Simulation summary

Si on Zr's site next to Ta on Zr's site in monoclinic ZrO2 in P21/c (charge 0, spin 1/2, about C1 symmetry, nucleus: Ta with 7 O at 1.95 to 2.27 Å, part of the defect, 3.74 Å from the atom with the most spin) was studied in DD-PBE0 on HSE06 geometries (remark: transition-metal guests' couplings missed their lab check; this charge is never the stable one; the isotropic part lacks core polarization), where its ¹⁸¹Ta anisotropic hyperfine parameter b (A∥ = a + 2b) equals -1.09 MHz.
Y_Hf–Ta_Hf in ferroelectric orthorhombic HfO2 (charge -1, spin 1/2, about C1 symmetry, nucleus: Ta with 7 O at 1.95 to 2.29 Å, part of the defect and with the most spin) was studied in PBEsol on HSE06 geometries (remark: transition-metal guests' couplings missed their lab check; the electron may be partly the host's own; the orbital term is left out, and may be large; the isotropic part lacks core polarization), where its ¹⁸¹Ta anisotropic hyperfine parameter b (A∥ = a + 2b) equals -69.0 MHz.
Ga on Sn's site next to Ta on Sn's site in rutile SnO2 in P42/mnm (charge +1, spin 1/2, about Cs symmetry, nucleus: Ta with 6 O at 1.90 to 2.06 Å, part of the defect, 4.83 Å from the atom with the most spin) was studied in HSE06 (remark: transition-metal guests' couplings missed their lab check; the isotropic part lacks core polarization; in a test radical the isotropic part was over 25% off the all-electron value), where its ¹⁸¹Ta anisotropic hyperfine parameter b (A∥ = a + 2b) equals 0.08 MHz.
Within r²SCAN on HSE06 geometries, Ta_Hf–N_O in ordered Hf0.5Zr0.5O2 in No. 7 (polar orthorhombic phase, Hf and Zr in alternate (001) planes, charge +1, spin 1/2, on the O site with 2 Hf and 1 Zr at a mean 2.11 Å, about C1 symmetry, nucleus: Ta with 1 N at 2.00 Å and 6 O at 2.01 to 2.17 Å, part of the defect, 2.0 Å from the atom with the most spin) (remark: transition-metal guests' couplings missed their lab check; this charge is never the stable one; the isotropic part lacks core polarization; in a test radical the isotropic part was over 25% off the all-electron value) is found to have a ¹⁸¹Ta anisotropic hyperfine parameter b (A∥ = a + 2b) of 2.11 MHz.